Computed values

Calculations on an O atom (bonded to 2 Ga and 1 Zn; 3.70 Å from the defect) at an O vacancy holding two H (charge +2; as one H on metal and a hydroxyl; the missing O was bonded to 3 Ga; nearest metals Ga at 1.6 Å, Ga at 2.6 Å, Ga at 3.0 Å, Ga at 3.3 Å and Ga at 3.3 Å) in a-Ga-Zn-O (cation ratio Ga:Zn = 5:1) with LAK on r2SCAN geometries (remark: such values missed their lab check; a learned potential made the glass) yield a ¹⁷O QCC (C_Q) of 4.73 MHz.

With HSE06, we obtain for the $\mathrm{Sn_{Hf}}$-$\mathrm{Si_{Hf}}$ associate in monoclinic HfO$_{2}$ (charge +1, spin 1/2, about C1 symmetry, nucleus: Hf with 7 O at 2.04 to 2.21 Å, 2.18 Å from the atom with the most spin) a site spin magnetisation (Voronoi-cell integration) of -0.012 electrons, a s contribution to the site's PAW-sphere spin magnetisation of -0.001 electrons, a p-projected spin magnetization within the atom's PAW sphere of -0.001 electrons and a d contribution to the site's PAW-sphere spin magnetisation of -0.010 electrons.

With HSE06, we obtain for the $\mathrm{V_{N}}$-$\mathrm{C_{Si}}$ associate in β-Si$_{3}$N$_{4}$ (N site with 3 Si ligands, mean bond length 1.73 Å, net spin moment 1 μB when the charge is 0 and 0 μB when it is -1, metastable geometry at charge -1) an ε(0/-) − E$_{v}$ of 4.02 eV and an E$_{c}$ − ε(0/-) of 1.74 eV.

Calculations on an O atom (bonded to 4 In at 2.12 to 2.29 Å) in In$_{2}$O$_{3}$ in the amorphous state (quenched structure 6, no defects) with r2SCAN with semicore states (remark: such values missed their lab check; a learned potential made the glass; the sign means little, as η is near 1) yield a ¹⁷O QCC (C_Q) of 1.81 MHz.

With r2SCAN, we obtain for vanadium substituting for niobium in ferroelectric NbLiO$_{3}$ a number of unpaired spins in charge state +4 of 0.0, a number of unpaired spins in charge state +3 of 1, a number of unpaired spins in charge state +2 of 0.0, a number of unpaired spins in charge state 0 of 0.0, a number of unpaired spins in charge state -1 of 1 and a number of unpaired spins in charge state -2 of 2.

With HSE06, we obtain for Al on Ga's site next to Li on Ga's site in wurtzite GaN (space group P63mc) (charge -1, spin 1/2, about C1 symmetry, nucleus: Ga with 4 N at 1.93 to 1.96 Å, 1.94 Å from the atom with the most spin, the higher in isotropic coupling's size of 2 such) (remark: the isotropic part lacks core polarization) a gallium-69 contact hyperfine constant of -93.3 MHz and a dipolar hyperfine coupling T(⁶⁹Ga) (A∥ = A$_{iso}$ + 2T) of 0.37 MHz.

Calculations on an O atom (bonded to 3 Ga; 3.47 Å from the defect) at an O vacancy (charge +2; the missing O was bonded to 3 Ga; nearest metals Ga at 1.9 Å, Ga at 1.9 Å, Ga at 2.0 Å, Ga at 3.5 Å and Ga at 3.6 Å) in a-In-Ga-O (cation ratio In:Ga = 1:5) with HSE06 on r2SCAN geometries (remark: such values missed their lab check; a learned potential made the glass) yield a ¹⁷O QCC (C_Q) of 5.95 MHz.

Calculations on gaseous BMe2(NiPr2) (name: (diisopropylamino)dimethylborane) with PBE0-D3(BJ)//ωB97X-D3(BJ) (remark: not checked against measurements) yield an adiabatic ionisation energy of 7.69 eV.

With rev-vdW-DF2, we obtain for the reaction Si3H8* → SiH3SiH2* + SiH3* on Si-terminated Mo3Si(110) precovered with 17.0 O per nm² (1.35 nm² cell) (remark: this method missed its lab check on clean surfaces' barriers; the surface itself rearranges; the layer rearranges into a lower form than its reference; an adsorbed state may be short-lived; it may split as it lands; the layer has a lower arrangement that the search missed; the program warned about an electronic state; counts from the reactant's rearranged layer; the top may be too high, as its layer is in a higher form than the reactant's; the search may have missed a lower arrangement of the layer; may include a further rebuilding of the surface; no saddle, and the path may rise further) an energy barrier of the proposed pathway from the adsorbed reactant of 2.98 eV.

Calculations on a Zn atom (bonded to 5 O; to 4 O without the defect; 3.82 Å from the defect) at interstitial H (charge +1; as a hydroxyl; nearest metals Zn at 2.4 Å, Zn at 2.5 Å, Zn at 2.5 Å, In at 2.8 Å and Zn at 2.9 Å) in a-In-Zn-O (cation ratio In:Zn = 2:1) with HSE06 on r2SCAN geometries (remark: such values missed their lab check; a learned potential made the glass) yield an electric quadrupole interaction constant C_Q(⁶⁷Zn) of 21.0 MHz.

Calculations on the reaction Ru(C6H6)(chd)* → Ru(cyclo[CH2CHCHCHCHCH])(C6H6)* + H* on Ru(10-11) (chd: 1,3-cyclohexadiene) with r2SCAN+rVV10//rev-vdW-DF2 (remark: the same calculation in rev-vdW-DF2 missed its lab check) yield a transition-state energy relative to the adsorbed reactant of 0.80 eV and a transition-state energy relative to the gas-phase reactant of -1.55 eV.

With HSE06 on r2SCAN+rVV10 geometries, we obtain for HfO$_{2}$:Mg (Pca2₁, 6.25% cation-site substitution, 3.12% of O sites vacant for charge balance) (ε = -2% (biaxial), (001) film, Hf$_{30}$Mg$_{2}$O$_{62}$ SQS supercell, uniform P reversal, oxygen moving across the cation planes via a Pbcm structure) (remark: not checked against measurements) a transition-state energy for polarization switching, relative to the initial polar state of 163.7 meV per formula unit.

Calculations on the reaction O-SiH2I* + OH → O-SiHI* + H2O (hydrogen abstraction by a radical; following O-H* + SiH2I2 → O-SiH2I* + HI; the grafted Si is bonded to one O of the surface) on α-cristobalite SiO$_{2}$(101) slab with 4.9 single Si–OH groups per square nanometer of surface (in-plane supercell area of 1.63 nm²) with transition-state theory on HSE06-D3(BJ)//r2SCAN+rVV10 (remark: not checked against measurements; a lower path may exist; depends by tenths of an eV on whether the radical is hydrogen-bonded; depends on whether the radical takes a hydrogen bond; the saddle may be that of another motion) yield a log_10 r for barrier crossing from the gas phase (r in s⁻¹ per unoccupied site, p = 1 Torr, T = 200 °C) of 5.1, a log_10 r for barrier crossing from the gas phase (r in s⁻¹ per unoccupied site, p = 1 Torr, T = 300 °C) of 4.9, a log_10 r for barrier crossing from the gas phase (r in s⁻¹ per unoccupied site, p = 1 Torr, T = 400 °C) of 4.8, a lg(k/s⁻¹) for passage over the barrier from the adsorbed state at 100 °C of 11.1, a lg(k/s⁻¹) for passage over the barrier from the adsorbed state at 200 °C of 11.6 and a lg(k/s⁻¹) for passage over the barrier from the adsorbed state at 300 °C of 11.9.

With PBEsol ΔSCF on r2SCAN+rVV10 geometries, we obtain for a Cl atom (bonded to Hf; one of 4 alike) of intact adsorbed HfCl4 on Si$_{0.5}$Ge$_{0.5}$(100) with every Si–Ge dimer saturated by OH (on Si) and H (on Ge), adjacent dimers in a row oppositely oriented (θ = 0.82 nm⁻²) (remark: its lab check passed, but had no case like this; one random arrangement of the alloy) a BE(Cl 2p3/2) relative to E$_{vac}$ of the surface prior to adsorption (single-line experimental calibration) of 204.07 eV.

Calculations on the product complex of the gas-phase protolysis Ni(Me-amd)2 + HCOOH → Ni(Me-amd)(HCOO) + HMe-amd (singlet; HMe-amd: N,N'-dimethylacetamidine, Me-amd: N,N'-dimethylacetamidinate) with ωB97M-V//ωB97X-D3(BJ) (remark: not checked against measurements) yield a H − H(separated reactants) at 298 K of -120.1 kJ mol⁻¹.

With r2SCAN ΔSCF on HSE06 geometries, we obtain for an O atom (bonded to 2 Si at 1.62 to 1.63 Å with an angle of 143°; 5.2 Å from the defect's centre; 4.5 Å into the amorphous SiO2 from the other interface) at an O vacancy (charge 0; 4.6 Å into the amorphous SiO2 from the interface) in a stack of o-Hf$_{0.5}$Zr$_{0.5}$O$_{2}$(100) on a-SiO$_{2}$ (remark: atoms' shifts narrowly missed their lab check; one small model of the interface; the alloy is an ordered stand-in; includes this model's interface dipole) an O 1s CLS referenced to the mean line inside the orthorhombic Hf$_{0.5}$Zr$_{0.5}$O$_{2}$ without the defect of 1.77 eV.

Calculations on B substituting for Si at the metastable form of the coincidence interface of Si-terminated NiSi2(111) with N-terminated TiN(111) (solute coverage 1 atom per 0.88 nm², 7:12 coincidence cell, 10.9° rotation, TiN strained -2.8% and -2.8%) with RPBE (remark: not checked against measurements; an idealized interface, with no sites tried inside the TiN; the clean interface may be only metastable; the solute relaxes over 1 Å off that site) yield a minimum segregation energy over all sites, relative to a substitutional site in bulk NiSi$_{2}$ (negative if bound) of -1.34 eV.

With r2SCAN on HSE06 geometries, we obtain for the $\mathrm{Fe_{Ga}}$-$\mathrm{Al_{Ga}}$ associate in β-Ga$_{2}$O$_{3}$ (charge 0, spin 5/2, on the Ga site with 6 O at a mean 2.00 Å and the Ga site with 6 O at a mean 2.00 Å, about C1 symmetry, nucleus: O with 2 Ga at 1.83 Å and 1 Fe at 1.96 Å, 1.96 Å from the atom with the most spin) a quadrupolar coupling constant χ of oxygen-17 of 5.55 MHz and a site spin magnetisation (Voronoi-cell integration) of 0.127 electrons.

With HSE06, we obtain for O vacancy with 2 added H atoms near the amorphous ZrO$_{2}$/amorphous SiO$_{2}$ interface (1.2 Å deep in a-ZrO$_{2}$, measured from interface 1) (remark: one site in one model; the passivant doesn't stay bonded at the defect; the defect moves or rebonds away from this site) a total spin magnetization in charge state +4 of 0.00 μB.

Calculations on an O atom (neighbours Zn at 1.98 Å (which has 4 O), Zn at 1.98 Å (4 O), Zn at 2.01 Å (4 O), Zn at 2.03 Å (4 O); 2.69 Å from the defect) at an O vacancy (charge +2; the missing O was bonded to 1 Ga and 2 Zn; nearest metals Zn at 1.9 Å, Ga at 2.4 Å, Zn at 2.4 Å, Ga at 2.7 Å and Zn at 2.8 Å) in amorphous Ga-Zn oxide (Ga:Zn = 1:1) with r2SCAN ΔSCF (remark: not checked against measurements; a learned potential made the glass; without the cell's charged background, about 0.2 eV higher per unit of positive charge) yield an E$_{B}$(O 1s) − ⟨E$_{B}$(O 1s, defect-free film)⟩ of -0.18 eV.

Calculations on a surface Si atom (bonded to 3 Co and 3 Si, and to F of the adsorbate; 0.1 Å below the adsorbate-free surface's top heavy atom) beside intact adsorbed MoF6 on bare CoSi2(111), ending in a Si-Co-Si trilayer (coverage 0.91 per nm²) with r2SCAN ΔSCF on r2SCAN+rVV10 geometries (remark: its lab check passed, but had no case like this; partly dissociated, with a bond stretched by over 18%; at best metastable, as a reacted form is lower) yield a BE(Si 2p3/2) relative to the Fermi edge with single-line experimental calibration of 100.02 eV, a silicon 2p3/2 core-electron binding energy shift (ΔCEBE) from the same level in the substrate of 0.63 eV, an initial-state component of the Si 2p3/2 binding energy shift with respect to the substrate line of 0.60 eV and a final-state term of ΔE$_{B}$(Si 2p3/2) relative to the substrate peak of 0.03 eV.

With optB88-vdW on rev-vdW-DF2 geometries, we obtain for an ordered monolayer of the phosphonic acid C4H11O3P (R-PO(OH)2 → RPO3H* + H*, R = butyl, H* on a surface anion) on clean rutile SnO$_{2}$(110) (surface density 4.66 molecules per nm², 2 in each cell) (remark: not checked against measurements; sensitive to the slab's thickness; not every molecule is bonded to the surface; protons moved, so the layer isn't quite the equation's product) a grafting energy per molecule from the vapour onto the ungrafted surface (favourable when negative) of -3.08 eV.

Calculations on the gas-phase proton-transfer reaction Ga(NH$_{2}$)F$_{2}$ + NH$_{3}$ → Ga(NH$_{2}$)$_{2}$F + HF with collision-limit rate theory on PW6B95-D3(BJ)//ωB97X-D3(BJ) (remark: the same calculation in ωB97M-V missed its lab check on rates; no saddle was found, and the real rate may be far lower; the pair may be trapped as a complex) yield an upper bound on log10 k$_{HPL}$ at 100 °C (k in cm³/molecule/s) of -15.2, an upper bound on log10 k$_{HPL}$ at 200 °C (k in cm³/molecule/s) of -13.8, an upper bound on log10 k$_{HPL}$ at 300 °C (k in cm³/molecule/s) of -12.8 and an upper bound on log10 k$_{HPL}$ at 400 °C (k in cm³/molecule/s) of -12.1.

Calculations on the reaction O2* → 2 O* on Si-terminated HfSi(210) (axes b < c < a) with RPBE//rev-vdW-DF2 (remark: not checked against measurements) yield a ΔE$_{rxn}$ (species adsorbed separately) of -5.25 eV.